Compound, Space group, Theory, Result
In3NpBr6, P21/c, r2SCAN+U, "sizes of spin moments (with spin-orbit coupling, Np) 3.65 μB; net spin moment (with spin-orbit coupling) 3.88 μB per formula unit"
K2UCl4F2, P-1, r2SCAN+U, hole mass (at 7° from the normal to the bc plane) 32 m_e; hole mass (at 8° from the normal to the ac plane) 38 m_e
Ca2FeO4, Cmce, r2SCAN+U, mean Bader basin volume (Ca) 11.7 Å³; mean Bader basin volume (Fe) 6.5 Å³; mean Bader basin volume (O) 13.4 Å³
rhodium tin arsenide Rh5SnAs, P4/mmm, r²SCAN, resistivity times mean free path along worst axis 11.2 ×10⁻¹⁶ Ω m²